Simulation summary

Calculations on Ta₃Mn₈Zn in P3m1 with DFT (r2SCAN) yield a volume of 13.9 Å³/atom.

Calculations on CaLaAuSn in F-43m with DFT (r2SCAN) yield a states at the Fermi level per eV per atom of its element (Ca 3d) of 0.071, a states at the Fermi level per eV per atom of its element (La 5d) of 0.23, a states at the Fermi level per eV per atom of its element (La 4f) of 0.048, a states at the Fermi level per eV per atom of its element (Au 5d) of 0.010, a states at the Fermi level per eV per atom of its element (Sn 5s) of 0.004 and a states at the Fermi level per eV per atom of its element (Sn 5p) of 0.10.

With r2SCAN+rVV10, we obtain for Y₃Bi₂As in I4/mmm a mean Bader basin volume (Y) of 16.9 Å³, a mean Bader basin volume (Bi) of 42.7 Å³ and a mean Bader basin volume (As) of 37.6 Å³.

With r2SCAN+rVV10, we obtain for CsK₂I₃ in Immm an electron mass (along a) of 0.35 m_e, an electron mass (along b) of 0.36 m_e and an electron mass (along c) of 0.36 m_e.

With hybrid DFT (HSE06), we obtain for C₁₈H₁₃Br in P1̄ a computed least direct gap of 4.13 eV and a computed band gap with spin-orbit coupling of 4.12 eV.

Calculations on Pd₂RhGe in Fmmm with DFT (r2SCAN) yield a width of hyperbolic range of 0.00 eV and a mean interband ε2 from 800 to 2500 nm of 40.

With hybrid DFT (HSE06), we obtain for LiCoC₄O₄ in P4̄3m a computed least direct gap of 5.39 eV and a computed band gap with spin-orbit coupling of 5.37 eV.

Calculations on thallium tetrafluoroaluminate in P4/mmm with hybrid DFT (HSE06) yield a computed band gap of 5.48 eV.